Calculated properties

When a (11-20)-oriented surface of AgIn3 (P-6m2) (slab thickness = 9.7 Å) is calculated with PBEsol+D3(BJ) (remark: doubtful), the density of electronic states g(E) within roughly 0.2 eV on either side of the Fermi level is 0.302 states/eV per atom.
When Ba2Rh (P-3m1) is calculated with r²SCAN (remark: doubtful), the density of electronic states g(E) within roughly 0.2 eV on either side of the Fermi level is 0.608 states/eV per atom.
When a (11-20)-oriented surface of NiAs-type IrSb (slab thickness = 12.0 Å) is calculated with optB86b-vdW, the density of electronic states g(E) within roughly 0.2 eV on either side of the Fermi level is 0.435 states/eV per atom.
We ran vdW-DF2 on a (110)-oriented surface of BaLa8Ir4 (C2/m) (slab thickness = 8.2 Å) and found that its density of electronic states g(E) within roughly 0.2 eV on either side of the Fermi level is 0.893 states/eV per atom.
When a (001)-oriented surface of CoPt (P4/nmm) (slab thickness = 21.7 Å) is calculated with HSE06 (remark: doubtful: the cells may be in different spin or electronic states, so their differences needn't come from the stated change), the density of electronic states g(E) within roughly 0.2 eV on either side of the Fermi level is 0.347 states/eV per atom, the spin polarization near the Fermi level is -30.14 % and the largest single-site spin moment (m_max) is 2.269 Bohr magnetons.
We ran r²SCAN on the (11-20) surface of Y2Cu6Al (P-3m1) (10.7 Å film) and found that its density of electronic states g(E) within roughly 0.2 eV on either side of the Fermi level is 0.554 states/eV per atom.
We ran r²SCAN on a (100)-oriented surface of FeIr2Ni (I-4m2) (slab thickness = 5.5 Å) and found that its density of electronic states g(E) within roughly 0.2 eV on either side of the Fermi level is 1.245 states/eV per atom, its spin polarization near the Fermi level is -14.11 % and its largest single-site spin moment (m_max) is 3.307 Bohr magnetons.
We ran r2SCAN+D3(BJ) on a (10-10)-oriented surface of InTeS2 (R-3m) (slab thickness = 10.9 Å) and found that its density of electronic states g(E) within roughly 0.2 eV on either side of the Fermi level is 0.158 states/eV per atom.
We ran vdW-DF2 on Ta5Ru (Cmmm) and found that its density of electronic states g(E) within roughly 0.2 eV on either side of the Fermi level is 0.801 states/eV per atom.
When a (110)-oriented surface of MgAg2Cu (Fm-3m) (slab thickness = 4.4 Å) is calculated with SOGGA (remark: doubtful), the density of electronic states g(E) within roughly 0.2 eV on either side of the Fermi level is 0.410 states/eV per atom.
We ran r²SCAN on a (110)-oriented surface of Ir4Zn5 (I4/mmm) (slab thickness = 5.6 Å) and found that its density of electronic states g(E) within roughly 0.2 eV on either side of the Fermi level is 1.014 states/eV per atom.
When a (100) film of V3Ga2 (about 10 Å thick, with In for the outermost Ga) is calculated with PBEsol, the density of electronic states g(E) within roughly 0.2 eV on either side of the Fermi level is 0.839 states/eV per atom.
When ZrTa2WC4 (R3m) is calculated with r2SCAN+D3(BJ)-ATM, the density of electronic states g(E) within roughly 0.2 eV on either side of the Fermi level is 0.303 states/eV per atom.
When a (100)-oriented surface of La3AlO (Cmcm) (slab thickness = 7.6 Å) is calculated with PBEsol, the density of electronic states g(E) within roughly 0.2 eV on either side of the Fermi level is 1.154 states/eV per atom.
We ran HSE06 on a (100)-oriented surface of PdPtGe (I-4m2) (slab thickness = 9.9 Å) and found that its density of electronic states g(E) within roughly 0.2 eV on either side of the Fermi level is 0.357 states/eV per atom.
We ran r2SCAN+SOC on a (100)-oriented surface of CaRh2Si2 (I4/mmm) (slab thickness = 6.1 Å) (remark: doubtful) and found that its density of electronic states g(E) within roughly 0.2 eV on either side of the Fermi level is 0.523 states/eV per atom.
We ran PBEsol on a (001)-oriented surface of Pd6Al5 (Immm) (slab thickness = 12.9 Å) and found that its density of electronic states g(E) within roughly 0.2 eV on either side of the Fermi level is 0.388 states/eV per atom.
When TiTaSn (I4/mmm) is calculated with r²SCAN, the density of electronic states g(E) within roughly 0.2 eV on either side of the Fermi level is 0.559 states/eV per atom.
We ran r²SCAN on the (100) surface of CaPdPtGe2 (P4/nmm) (4.3 Å film) (remark: doubtful) and found that its density of electronic states g(E) within roughly 0.2 eV on either side of the Fermi level is 0.431 states/eV per atom.
We ran r²SCAN on TaNb5W2 (I4/mmm) and found that its density of electronic states g(E) within roughly 0.2 eV on either side of the Fermi level is 1.058 states/eV per atom.
When a (100)-oriented slab of CaPdAgSi2 (around 10 angstroms thick, outermost silver swapped out for copper) is calculated with HSE06, the density of electronic states g(E) within roughly 0.2 eV on either side of the Fermi level is 0.402 states/eV per atom.
When a (10-11)-oriented surface of Fe2Co2Al (R-3m) (slab thickness = 9.9 Å) is calculated with PBEsol, the density of electronic states g(E) within roughly 0.2 eV on either side of the Fermi level is 0.739 states/eV per atom, the spin polarization near the Fermi level is -38.55 % and the largest single-site spin moment (m_max) is 2.646 Bohr magnetons.
When a (100)-oriented surface of ordered Sr0.5Ca0.5Si2 (I-4m2) (slab thickness = 10.8 Å) is calculated with r2SCAN+SOC (remark: doubtful), the density of electronic states g(E) within roughly 0.2 eV on either side of the Fermi level is 0.359 states/eV per atom.
When a (001)-oriented surface of Ag4Cu (C2/c) (slab thickness = 6.9 Å) is calculated with r2SCAN+rVV10, the density of electronic states g(E) within roughly 0.2 eV on either side of the Fermi level is 0.310 states/eV per atom.